Simulation summary

We ran r²SCAN on the (012) surface plane of Ca3 Ge3 Tl2 in Pnma, no. 62 and found that its surface formation energy is 0.68 J m⁻².